First-principles data

formula	symmetry	case	theory	remark	result
(100) In5P4As surface	#44	t_film = 8.5 Å	PBE0@PBE	-	E_vac − E_VBM 5.88 eV
Ge3Si5	#160	neutral vacant Si site (VSi) (site 5 of 5), 32-atom host supercell	DFT-PBE	-	mean outward displacement of first-shell atoms from the defect site 0.041 Å; largest host-atom relaxation distance 0.455 Å
Nb2WCrN2	#99	-	DFT-r2SCAN	-	calculated Eg 0.00 eV
(110) NbW4 surface	#139	t_film = 4.5 Å	DFT-r2SCAN	-	near-Fermi-level density of states (DOS, window half-width ≈ 0.2 eV) 1.059 states/eV per atom
Pt5S7Se3	#156	-	MS2	doubtful: it includes the strain energy of another functional's geometry	ΔHf -0.32 eV atom⁻¹
InAlO3	R32	-	DFT-PBE	-	incompressibility 187 GPa
LaIn2Ga4	#35	-	DFT-r2SCAN	doubtful: it includes the strain energy of another functional's geometry	mixing energy relative to LaIn6 and LaGa6 in the P4/nbm structure 35.33 meV per atom
Li5CuCl6	#156	Na substituting for Li (NaLi) (site 2 of 5), substitution level 1/15	DFT-PBE	-	substitution energy 0.27 eV